PBE run on BaOSeSr (space group No. 123) finished: volume = 27.5 A^3/atom
PBEsol run on ordered Sn0.125Ge0.625Si0.25 (space group No. 156) finished: volume = 23.3 A^3/atom